Calculated properties

Crystal & System & Theory & Remark & Result \\
\hline
clean Cu(111) & (1,3-cyclohexadiene)(methylcyclopentadienyl)iridium adsorbed, surface cell area 0.88 nm² & r²SCAN+rVV10 & - & dipole moment change per cell upon adsorption (positive end outward = positive) 0.46 e Å; change in work function upon adsorption -0.93 eV; zero-point energy correction to the adsorption energy -0.02 eV; entropy change on adsorption (harmonic approximation, 250 °C, 1 bar) -179 J/(mol K) \\
clean Ru(0001) & bis(1-dimethylamino-2-propoxo)nickel adsorbed, surface cell area 1.57 nm² & r²SCAN+rVV10 & the adsorbed molecule has a nearly broken bond & dipole moment change per cell upon adsorption (positive end outward = positive) 1.70 e Å; change in work function upon adsorption -1.98 eV; zero-point energy correction to the adsorption energy -0.09 eV; entropy change on adsorption (harmonic approximation, 250 °C, 1 bar) -201 J/(mol K) \\
non-crystalline Si$_3$N$_4$ with areal densities of 4.3 F and 4.3 NH per square nanometre & (1-ethyl-1,4-cyclohexadiene)(ethylbenzene)ruthenium adsorbed, surface cell area 1.16 nm² & r²SCAN+rVV10 & crowded by its periodic images; one patch of a glass that a learned potential made; the slab has a lower form & dipole moment change per cell upon adsorption (positive end outward = positive) 0.06 e Å; zero-point energy correction to the adsorption energy 0.03 eV; entropy change on adsorption (harmonic approximation, 250 °C, 1 bar) -200 J/(mol K) \\
methylated amorphous SiO2 (a model of SiOCH), with 2.8 Si-CH3 and 1.4 OH per nm², carrying the product of O-H* + Ru(EtCp)(NC4H4) → O-Ru(EtCp)* + pyrrole & H2 adsorbed, surface cell area 1.45 nm² & r²SCAN+rVV10 & one patch of a glass that a learned potential made; the reference surface relaxed to a lower form; the slab may have a lower form & dipole moment change per cell upon adsorption (positive end outward = positive) -0.02 e Å; zero-point energy correction to the adsorption energy 0.15 eV; entropy change on adsorption (harmonic approximation, 250 °C, 1 bar) -120 J/(mol K) \\
TiN(111), with a full layer of NH in the places of the next N & tricarbonyl(2,3-dimethylbutadiene)ruthenium adsorbed, 0.93 nm² cell & r²SCAN+rVV10 & - & dipole moment change per cell upon adsorption (positive end outward = positive) -0.13 e Å; change in work function upon adsorption 0.25 eV; zero-point energy correction to the adsorption energy 0.02 eV; entropy change on adsorption (harmonic approximation, 250 °C, 1 bar) -194 J/(mol K) \\
bare TiSi$_2$(001) in the C54 phase & H2 adsorbed on a full inhibitor layer of bis(dimethylamino)dimethylsilane (bound by SiMe2(NMe2)2 → SiC4H12N* + C2H6N*; 1.3 per nm²), surface cell area 1.57 nm² & r²SCAN+rVV10 & the slab has a lower form & dipole moment change per cell upon adsorption (positive end outward = positive) -0.01 e Å; change in work function upon adsorption 0.00 eV; zero-point energy correction to the adsorption energy 0.13 eV \\
bare cubic TaN(100), distorted & trichloro(cyclopentadienyl)hafnium adsorbed, 1.54 nm² cell & r²SCAN+rVV10 & its electronic state is in doubt; the ideal slab's distortion is peculiar to this cell & dipole moment change per cell upon adsorption (positive end outward = positive) -0.32 e Å; change in work function upon adsorption 0.22 eV; zero-point energy correction to the adsorption energy 0.04 eV; entropy change on adsorption (harmonic approximation, 250 °C, 1 bar) -220 J/(mol K) \\
amorphous TiO2 with 4.1 OH per nm², carrying the product of O-H* + Mo(MeCp)(CO)2(NO) → O-Mo(CO)2(NO)* + MeCpH & H2 adsorbed, surface cell area 1.46 nm² & r²SCAN+rVV10 & one patch of a glass that a learned potential made & dipole moment change per cell upon adsorption (positive end outward = positive) 0.04 e Å \\
hydroxylated monoclinic ZrO2(-111), with 4.5 bridging OH per nm², carrying the product of O-H* + Mo(NtBu)2(NMe2)2 → O-Mo(NtBu)2(NMe2)* + HNMe2 & H2 adsorbed, surface cell area 1.33 nm² & r²SCAN+rVV10 & - & dipole moment change per cell upon adsorption (positive end outward = positive) 0.02 e Å; zero-point energy correction to the adsorption energy 0.06 eV; entropy change on adsorption (harmonic approximation, 250 °C, 1 bar) -76 J/(mol K) \\
amorphous WO3 with 4.1 OH per nm² (a model of tungsten's native oxide), carrying the product of O-H* + Ru(C6H6)(chd) → O-Ru(C6H6)(chd·H)* & H2 adsorbed, surface cell area 1.46 nm² & r²SCAN+rVV10 & one patch of a glass that a learned potential made & dipole moment change per cell upon adsorption (positive end outward = positive) 0.00 e Å; zero-point energy correction to the adsorption energy 0.04 eV; entropy change on adsorption (harmonic approximation, 250 °C, 1 bar) -60 J/(mol K) \\
Cu2O(100) with 5.6 bridging OH per nm² (a model of copper's native oxide), carrying the product of MoCp2H2 → MoH(C5H5)2* + H* & H2 adsorbed, surface cell area 1.43 nm² & r²SCAN+rVV10 & - & dipole moment change per cell upon adsorption (positive end outward = positive) -0.01 e Å; zero-point energy correction to the adsorption energy 0.04 eV; entropy change on adsorption (harmonic approximation, 250 °C, 1 bar) -65 J/(mol K) \\
clean Ta(110) & tricarbonyl(trimethylenemethane)ruthenium adsorbed, surface cell area 1.23 nm² & r²SCAN+rVV10 & the adsorbed molecule has a nearly broken bond & dipole moment change per cell upon adsorption (positive end outward = positive) 0.29 e Å; change in work function upon adsorption -0.45 eV; zero-point energy correction to the adsorption energy -0.22 eV; entropy change on adsorption (harmonic approximation, 250 °C, 1 bar) -237 J/(mol K) \\